First-principles data

RPBE gives AlSc2 (#194) a spin magnetic moment μS on the scandium atom of 0.00 μB.